Task: estimate the HSE06 result for Pb2Cl3F (Cc).
Answer: computed band gap 4.73 eV